First-principles data

| crystal | symmetry | method | remark | highest optical phonon frequency at Γ [cm⁻¹] |
|---|---|---|---|---|
| sodium tetrafluoroaluminate | Pnc2 | r2SCAN | without LO-TO splitting | 744 |